First-principles data

dissociation of adsorbed HCOOH into adsorbed CHOH and O on the Ir(111) surface precovered with 1.9 MeCp ligands per nm², in-plane cell area 1.61 nm²; harmonic transition-state theory on RPBE//rev-vdW-DF2; log10 k$_b$ (s⁻¹ per site, unit coverages) at 300 °C 7.3
a-In-Zn-O (cation ratio In:Zn = 1:2), O atom (bonded to 1 In and 3 Zn; 2.79 Å from the defect) at an O vacancy with one H 2.9 Å away (charge -1; as H on metal; the missing O was bonded to 4 Zn; the metals nearest to the vacant site are Zn at 1.5 Å, Zn at 1.6 Å, Zn at 1.8 Å, Zn at 2.3 Å and Zn at 3.2 Å); r²SCAN (remark: not checked against measurements; a learned potential made the glass; it may ionize in a larger cell; metals trap two of the electrons, and in HSE06 such forms are almost never as stable as charge +1; without the cell's charged background, about 0.2 eV higher per unit of positive charge; with the core hole its sign may differ); initial-state oxygen 1s core-electron binding energy minus its mean value in the film without defects 0.01 eV; initial-state ΔBE(O 1s) vs. the same atom without the defect -0.04 eV